First-principles data

| crystal | case | theory | remark | result |
|---|---|---|---|---|
| a-InGaZnO4 (low density, 5.24 g/cc) | In atom (neighbours O at 1.98, 2.06, 2.11 and 2.20 Å; nearest metal Ga at 3.34 Å; 4.55 Å from the defect) at an O vacancy (charge +1; the missing O was bonded to 2 Ga and 2 Zn; nearest metals Ga at 1.7 Å, Ga at 1.9 Å, Zn at 2.5 Å, Zn at 3.3 Å and Zn at 3.7 Å) | r2SCAN meta-GGA | a learned potential made the glass; this form is never the stable one in HSE06 | net s spin on the atom (in its PAW sphere) 0.003 electrons; net p spin on the atom (in its PAW sphere) 0.001 electrons; net d spin on the atom (in its PAW sphere) 0.000 electrons |
| amorphous Ga-Zn-O with Ga:Zn = 5:1 | Zn atom (neighbours O at 1.91, 1.91, 1.95 and 2.48 Å; nearest metal Ga at 3.02 Å; 4.51 Å from the defect) at an O vacancy (charge +1; the missing O was bonded to 3 Ga; nearest metals Ga at 1.7 Å, Ga at 1.8 Å, Ga at 2.3 Å, Ga at 3.4 Å and Ga at 3.4 Å) | LAK on r2SCAN geometries | a learned potential made the glass; this form is never the stable one in HSE06 | net s spin on the atom (in its PAW sphere) 0.002 electrons; net p spin on the atom (in its PAW sphere) 0.002 electrons; net d spin on the atom (in its PAW sphere) 0.003 electrons |
| amorphous Ga2O3 | Ga atom (neighbours O at 1.93, 1.94, 1.98, 2.03 and 2.12 Å; nearest metal Ga at 2.99 Å; 4.5 Å from the defect) at an O vacancy (charge +1; the missing O was bonded to 3 Ga; nearest metals Ga at 1.7 Å, Ga at 1.9 Å, Ga at 2.1 Å, Ga at 3.0 Å and Ga at 3.5 Å) | LAK on r2SCAN geometries | a learned potential made the glass; this form is never the stable one in HSE06 | net s spin on the atom (in its PAW sphere) 0.004 electrons; net p spin on the atom (in its PAW sphere) 0.005 electrons; net d spin on the atom (in its PAW sphere) 0.001 electrons |
| amorphous Ga-Zn oxide (Ga:Zn = 1:1) | O atom (neighbours Ga at 1.90 Å (which has 4 O), Ga at 1.93 Å (4 O), Zn at 1.99 Å (3 O), Zn at 2.20 Å (4 O); 2.45 Å from the defect) at an O vacancy holding two H (charge +1; as two H on metals; the missing O was bonded to 2 Ga and 1 Zn; nearest metals Ga at 2.0 Å, Zn at 2.0 Å, Ga at 2.4 Å, Zn at 3.1 Å and Ga at 3.2 Å) | HSE06 on r2SCAN geometries | a learned potential made the glass; the structure isn't a minimum in HSE06; this form is never the stable one in HSE06 | net s spin on the atom (in its PAW sphere) 0.005 electrons; net p spin on the atom (in its PAW sphere) 0.042 electrons |